CuIn4 (space group P4/nbm), (001) surface, 11.5 Å film by DFT (PBEsol) → surface energy 0.52 J/m²
OsK2Cs2O4(010) slab (space group C2/m, no. 12), 6.4 Å thin film by r2SCAN+D3(BJ) → largest spin moment on one atom 0.875 μB
Cr3Si-type Mo3Si, strontium atom occupying a molybdenum lattice site, site fraction 1/24 by HSE06 hybrid DFT → density of states within about 0.4 eV of the Fermi level 0.401 states/eV per atom
AlIn6P3As4 (space group Cm, no. 8), sulfur atom occupying an arsenic lattice site (site 4 of 4), site fraction 1/12 by r2SCAN meta-GGA → density of states within about 0.4 eV of the Fermi level 0.372 states/eV per atom